First-principles data

Q: What does LDA give for Nb$_2$V$_2$CN$_3$ (Pm) (remark: doubtful: it includes the strain energy of another functional's geometry)?
A: The E$_{form}$ is -1.10 eV per atom.

Task: estimate the RPA@PBEsol result for VRh (P4/mmm) (remark: doubtful: it includes the strain energy of another functional's geometry).
Answer: E$_{form}$ -0.40 eV per atom

Q: What does r2SCAN+SOC give for MoZrTa$_2$Si$_2$ (Fmm2)?
A: The E$_{form}$ is -0.56 eV per atom.

Task: estimate the optB88-vdW result for Ca$_2$MnO$_3$ (P$\bar{3}$m1) (remark: doubtful: it includes the strain energy of another functional's geometry).
Answer: E$_{form}$ -2.69 eV per atom

Q: What does LDA give for RbMgAsBrCl$_5$ (P1)?
A: The E$_{form}$ is -1.52 eV per atom.

Q: What does mBEEF give for TiCuB (P-3m1)?
A: The E$_{form}$ is -0.44 eV per atom.

Q: What does MACE-MPA-0 (machine-learned potential) give for Zr2Si3C4Ge (I-4m2)?
A: The E$_{form}$ is 0.10 eV per atom.

Q: What does BEEF-vdW give for HfZrCN (Pmn2$_1$)?
A: The E$_{form}$ is -0.95 eV per atom.

Q: What does PBEsol+SOC give for ordered In$_{0.5}$Ga$_{0.5}$Sb (Pmm2) (remark: doubtful: it includes the strain energy of another functional's geometry)?
A: The E$_{form}$ is 0.03 eV per atom.

Task: estimate the LDA result for YCu$_2$Zn$_3$ (P6/mmm).
Answer: E$_{form}$ -0.33 eV per atom

Q: What does r2SCAN give for MgCd$_2$Be$_2$Te$_5$ (I$\bar{4}$m2)?
A: The E$_{form}$ is -0.57 eV per atom.

Task: estimate the AM05 result for SnSi9 (Imm2) (remark: doubtful: it includes the strain energy of another functional's geometry).
Answer: E$_{form}$ 0.05 eV per atom

Q: What does rSCAN give for Ba$_2$RhNbO$_6$ (Fm$\bar{3}$m) (remark: doubtful: it includes the strain energy of another functional's geometry)?
A: The E$_{form}$ is -2.64 eV per atom.

Q: What does r2SCAN+SOC give for lithium hexafluoroarsenate (Fm$\bar{3}$m)?
A: The E$_{form}$ is -2.57 eV per atom.

Task: estimate the PET-MAD-S 1.6 (machine-learned potential) result for KGaSi (P63/mmc).
Answer: E$_{form}$ -0.21 eV per atom

Task: estimate the PBEsol result for ordered TiPtAuIn$_{0.5}$Al$_{0.5}$ (P$\bar{4}$m2).
Answer: E$_{form}$ -0.62 eV per atom

Task: estimate the HSE06 result for AgAl7 (P2/m).
Answer: E$_{form}$ 0.00 eV per atom

Task: estimate the LDA result for Hf$_2$WSn$_3$ (R$\bar{3}$m).
Answer: E$_{form}$ 0.17 eV per atom

Q: What does PBEsol give for Ba$_2$SrF$_6$ (Immm)?
A: The E$_{form}$ is -3.91 eV per atom.

Task: estimate the HSE06 result for ordered PbS$_{0.2}$Se$_{0.4}$Te$_{0.4}$ (R3m).
Answer: E$_{form}$ -0.53 eV per atom

Task: estimate the r2SCAN result for SrGaAlTeSe$_3$ (Aem2).
Answer: E$_{form}$ -1.24 eV per atom

Task: estimate the r2SCAN result for LaAg2 (I4/mmm).
Answer: E$_{form}$ -0.23 eV per atom

Q: What does HSE06 give for KSr$_2$SbO (P4/mmm)?
A: The E$_{form}$ is -1.58 eV per atom.

Q: What does PET-OMat-S (machine-learned potential) give for CdMg$_2$Te$_3$ (Cc)?
A: The E$_{form}$ is -0.74 eV per atom.

Q: What does r2SCAN give for CuRh3Al4 (Pmmm)?
A: The E$_{form}$ is -0.92 eV per atom.

Q: What does PBEsol give for IrPt$_2$Al$_3$ (Cmmm)?
A: The E$_{form}$ is -0.91 eV per atom.

Task: estimate the rev-vdW-DF2 result for Ta$_2$Mo$_5$ (I4/mmm) (remark: doubtful: it includes the strain energy of another functional's geometry).
Answer: E$_{form}$ -0.09 eV per atom

Q: What does vdW-DF3-opt2 give for Mo$_2$CSi (Pmn2$_1$)?
A: The E$_{form}$ is -0.13 eV per atom.

Task: estimate the PBEsol result for K$_2$HfCl$_2$Br$_4$ (C2/m).
Answer: E$_{form}$ -1.84 eV per atom

Task: estimate the PBEsol result for SrZn$_2$In (F$\bar{4}$3m).
Answer: E$_{form}$ -0.08 eV per atom

Q: What does r2SCAN give for ScTiMn$_4$ (F$\bar{4}$3m) (remark: doubtful)?
A: The E$_{form}$ is 0.02 eV per atom.

Task: estimate the SOGGA result for Nb$_2$TaC$_3$ (Immm).
Answer: E$_{form}$ -0.66 eV per atom